First-principles data

YSnF7 [P21/c], interstitial F
functional: HSE06
(0/+) charge transition level above the VBM: 1.16 eV
(0/+) charge transition level below the CBM: 6.51 eV
(−/0) charge transition level above the VBM: 1.98 eV
(−/0) charge transition level below the CBM: 5.69 eV